Computed values

Formula, System, Method, Remark, Work function with the adsorbate present [eV]
Ru(0001) (clean surface), "intact adsorbed AlMe3, θ = 0.99 nm⁻²", r²SCAN on r²SCAN+rVV10 geometries, "at best metastable, as a reacted form is lower", 4.04